Formula & Space group & Case & measured & Functional & Remark & Calculated band gap [eV] \\
\hline
rutile-type NiF2 & - & (001)-plane biaxial strain: +1.2% & unstrained NiF2 (P42/mnm): band gap = 9.0 eV & PBE+U & - & 5.35 \\
ordered Sc0.25In0.25Al0.5N & P3m1 & at 1.5 GPa & - & GW (G0W0 from PBE) & - & 2.58 \\
antiperovskite Ca3PbO & - & - & - & HSE06 & - & 0.39 \\
GeBi2Ga2Te7 & P3m1 & at 1.5 GPa & - & r²SCAN+rVV10 & - & 0.00 \\
ZrGeO4 & I-4m2 & (110)-plane biaxial strain: -1.5% & - & r2SCAN & - & 3.68 \\
CaZnF4 & P4/mmm & - & - & GW (G0W0 from PBE) & - & 7.18 \\
Al2AsBi & R3m & - & - & HSEsol & - & 0.26 \\
α-LiAlO2 & - & -1% [0001] uniaxial strain & - & HSE06@PBE & - & 8.05 \\
CdCu2 & I4/mmm & on the lattice of ScCu2 & - & PBEsol & - & 0.00 \\
Cd3STe2 & P3m1 & - & - & GW (G0W0 from PBE) & - & 0.77 \\
Ti3SeS2 & Cm & -0.8% [100] uniaxial strain & - & LDA & - & 0.00 \\
LaLuAl2O6 & P4/mmm & at 4.5 GPa & - & HSE06@PBE & - & 4.93 \\
GePb3C3Sn & Pmm2 & -1.5% uniaxial strain along [100] & - & r2SCAN & - & 0.00 \\
InSbSe3 & R3m & - & InSbSe3 (α, orthorhombic): band gap = 1.1 eV & HSE06 & - & 0.00 \\
InGaBP3 & Cm & - & - & HSE06@PBE & - & 0.94 \\
GaAlPAs & R3m & -1% biaxial strain in the (11-20) plane & - & rSCAN & - & 1.50 \\
Hf5SiN8 & I-4 & at 4 GPa & - & HSE06@PBE & - & 2.67 \\
ordered Sc0.5In0.5N & P-3m1 & - & - & PBE0 & - & 2.48 \\
AuCuSn2 & P-3m1 & +0.75% uniaxial strain along [1-100] & - & LDA & - & 0.00 \\
MgTiO3 & C2/m & - & MgTiO3 (geikielite, R-3): band gap = 3.7 eV & revPBE & - & 3.58 \\
TiMoS4 & P2/m & (001)-plane biaxial strain: +3% & - & LDA & - & 0.00 \\
Ag5NiSn2 & Pmm2 & +4.5% shear strain between [001] and [010] & - & r2SCAN & - & 0.00 \\
ZrSSe & C2/m & - & ZrSSe (P-3m1): band gap = 1.46 eV (single crystal, n-type, approximate) & HSE06@PBE & - & 1.21 \\
Mn6IrPtN2 & P4/mmm & - & - & HSE06 & doubtful & 0.00 \\